crystal  system  functional  remark  nuclear quadrupole coupling constant C_Q of ¹⁷O [MHz]
amorphous InGaZnO4  O atom (bonded to 1 In, 2 Ga and 1 Zn; 3.41 Å from the defect) at interstitial H (charge -1; as a hydroxyl; nearest metals Zn at 2.5 Å, Zn at 2.6 Å, In at 2.6 Å, In at 2.8 Å and Ga at 2.9 Å)  LAK on r²SCAN geometries  such values missed their lab check; a learned potential made the glass; metals trap two of the electrons, and in HSE06 such forms are almost never as stable as charge +1; includes a lasting rearrangement of the glass  2.20